crystal & symmetry & functional & undoped Seebeck coefficient along the best-conducting direction at 600 K [μV/K] & undoped Seebeck coefficient along the best-conducting direction at 900 K [μV/K] & intrinsic thermopower along the second most conductive direction at 600 K [μV/K] & intrinsic thermopower along the second most conductive direction at 900 K [μV/K] & Seebeck coefficient S of the undoped material at 600 K along the principal axis of lowest conductivity [μV/K] & Seebeck coefficient S of the undoped material at 900 K along the principal axis of lowest conductivity [μV/K] \\
\hline
BaAs2 & Pc & HSE06 with spin–orbit coupling & -276 & -200 & -248 & -224 & -364 & -156 \\